Calculated properties

amorphous Al3O3N, reaction Al-O + HBr → Al-Br + H-O of one molecule with one Al-O bond, at one 1.79 Å bond picked as typical, with the attacked Al bonded to 2 O and 2 N, and the leaving O to 3 Al at angles of 119° and 139° to the bond, in the product by r2SCAN+rVV10 (remark: a learned potential made the glass; other bonds change too; the molecule falls apart with no barrier) -> Bader charge on Al at the site of attack 2.41 e, Bader charge on the leaving O atom -1.55 e, q_Bader(Br of the molecule) -0.84 e, Bader charge q(H) of the transferred atom 0.63 e
amorphous Al2SiO5, reaction Al-O + NH3 → Al-NH2 + H-O of one molecule with one Al-O bond, at one 1.8 Å bond picked as typical, with the attacked Al bonded to 4 O, and the leaving O to 3 Al at angles of 123° and 127° to the bond, before the molecule comes by r2SCAN+rVV10 (remark: a learned potential made the glass) -> Bader charge on Al at the site of attack 2.50 e, Bader charge on the leaving O atom -1.66 e
glassy LaAlO3, reaction Al-O + CH3OH → Al-OCH3 + H-O of one molecule with one Al-O bond, post-reaction, one 1.81 Å Al–O bond taken as typical, attacked Al bonded to 4 O, leaving O to 2 Al and 2 La angled at 94°, 97°, 158° from the bond by r2SCAN+rVV10 (remark: a learned potential made the glass; other bonds change too; the attacked bond doesn't fully break) -> Bader charge on Al at the site of attack 2.48 e, Bader charge on the leaving O atom -1.42 e, q_Bader(O of the molecule) -1.34 e, Bader charge q(H) of the transferred atom 0.58 e